Computed values

DFT (r2SCAN) gives Gd1 Tl3 (No. 221) a crystallographic density Dx of 11.94 g/cm³, an energy above the lowest-energy combination of other phases of -20 meV per atom, an E_coh per atom of 2.87 eV per atom and an electronic DOS g(EF) of 0.52 per eV per atom.
r2SCAN+rVV10 gives Ge1 Pd1 Se1 (No. 198) a crystallographic density Dx of 7.72 g/cm³, an energy above the lowest-energy combination of other phases of 28 meV per atom and an E_coh per atom of 4.16 eV per atom.
r2SCAN+rVV10 gives Ga5 Sb3 Sn1 Te1 (No. 1) a crystallographic density Dx of 5.53 g/cm³, an energy above the lowest-energy combination of other phases of 20 meV per atom and an E_coh per atom of 3.14 eV per atom.
DFT (r2SCAN) predicts that Ca1 Ga2 Li4 (No. 136) has a crystallographic density Dx of 2.50 g/cm³, an energy above the lowest-energy combination of other phases of 77 meV per atom, an E_coh per atom of 2.23 eV per atom and an electronic DOS g(EF) of 0.46 per eV per atom.
r2SCAN+rVV10 predicts that As4 Ca2 Co3 (No. 115) has a crystallographic density Dx of 5.95 g/cm³, an energy above the lowest-energy combination of other phases of 57 meV per atom, an E_coh per atom of 4.14 eV per atom and an electronic DOS g(EF) of 0.50 per eV per atom.
DFT (r2SCAN) predicts that Li3Cd2In3 (Immm) has a crystallographic density Dx of 5.98 g/cm³, an energy above the lowest-energy combination of other phases of 43 meV per atom, an E_coh per atom of 2.01 eV per atom and an electronic DOS g(EF) of 0.32 per eV per atom.
DFT-PBEsol predicts that Co2 Ge2 Nd1 (No. 139) has a crystallographic density Dx of 8.47 g/cm³, an energy above the lowest-energy combination of other phases of -65 meV per atom and an electronic DOS g(EF) of 0.65 per eV per atom.
r2SCAN+rVV10 gives Bi1 I1 O2 Sr1 (No. 63) a crystallographic density Dx of 6.66 g/cm³, an energy above the lowest-energy combination of other phases of -102 meV per atom and an E_coh per atom of 4.39 eV per atom.
DFT (r2SCAN) predicts that Mo1 Sc2 (No. 63) has a crystallographic density Dx of 4.87 g/cm³, an energy above the lowest-energy combination of other phases of 186 meV per atom, an E_coh per atom of 4.38 eV per atom and an electronic DOS g(EF) of 1.06 per eV per atom.
DFT (r2SCAN) gives As1 Ni1 O3 (No. 1) a crystallographic density Dx of 5.09 g/cm³, an energy above the lowest-energy combination of other phases of 54 meV per atom and an E_coh per atom of 4.46 eV per atom.
DFT (r2SCAN) predicts that Ba1 Sn1 Te4 Tl2 (No. 121) has a crystallographic density Dx of 6.68 g/cm³, an energy above the lowest-energy combination of other phases of 5 meV per atom and an E_coh per atom of 3.09 eV per atom.
DFT (r2SCAN) gives Ba1 Li1 S3 Sc1 (No. 63) a crystallographic density Dx of 3.63 g/cm³, an energy above the lowest-energy combination of other phases of 3 meV per atom and an E_coh per atom of 4.91 eV per atom.